Pb2CGe (P-4m2); MACE-MPA-0 (machine-learned potential) (remark: without LO-TO splitting); highest optical phonon frequency at Γ 362 1/cm
rock-salt VC (Fm-3m), at 5 GPa; PET-MAD-S 1.6 (machine-learned potential) (remark: without LO-TO splitting); highest optical phonon frequency at Γ 538 1/cm
CdBrI, sheet, +1.6% biaxial strain in its plane; PET-OMat-S (machine-learned potential) (remark: without LO-TO splitting); highest optical phonon frequency at Γ 146 1/cm
Al2SbPO8 (P222); SevenNet-l3i5+D3(BJ) (machine-learned potential) (remark: without LO-TO splitting); highest optical phonon frequency at Γ 1041 1/cm
Ag2Y (Fd-3m); LDA (remark: without LO-TO splitting); highest optical phonon frequency at Γ 231 1/cm
zinc-blende SnSi, biaxially strained by -4.5% in the (111) plane; PET-MAD-S 1.6+D3(BJ) (machine-learned potential) (remark: without LO-TO splitting); highest optical phonon frequency at Γ 370 1/cm
LaBiSc2O6 (I-42m); MACE-MPA-0 (machine-learned potential) (remark: without LO-TO splitting); highest optical phonon frequency at Γ 718 1/cm
Cd2Ga2O5 (P-3m1), pressurized to 4 GPa; LDA (remark: without LO-TO splitting); highest optical phonon frequency at Γ 549 1/cm
ZrTiN2 (P4/mmm), at 3 GPa; r²SCAN (remark: without LO-TO splitting); highest optical phonon frequency at Γ 576 1/cm
Al4C2Si (R3m); PET-MAD-S 1.6 (machine-learned potential) (remark: doubtful: it relaxed to a cell whose proportions differ from the given one's by over 8%; without LO-TO splitting); highest optical phonon frequency at Γ 827 1/cm
cadmoselite (cadmium(II) selenide); PBE (remark: without LO-TO splitting); highest optical phonon frequency at Γ 173 1/cm
Sr3Pt2O7 (C2/m); MACE-MPA-0 (machine-learned potential) (remark: without LO-TO splitting); highest optical phonon frequency at Γ 598 1/cm
MnSiO3 (R-3); SevenNet-0 (machine-learned potential) (remark: without LO-TO splitting); highest optical phonon frequency at Γ 760 1/cm
Cs2Cd2Cl3Br3 (P-6m2); PBE (remark: without LO-TO splitting); highest optical phonon frequency at Γ 224 1/cm
SrHfSb2Te2 (P4mm); PBEsol (remark: without LO-TO splitting); highest optical phonon frequency at Γ 154 1/cm
MgZn4O5 (C2/m); r²SCAN (remark: without LO-TO splitting); highest optical phonon frequency at Γ 530 1/cm